First-principles data

Ca5GaGe2 in I4/mcm, Sn substituting for Ga, 1 in 4 by r2SCAN → substitution energy -1.29 eV
Sb2Te3 in Fdd2, Pb substituting for Sb, 1 in 12 by LDA (remark: doubtful: it includes the strain energy of another functional's geometry) → substitution energy -0.06 eV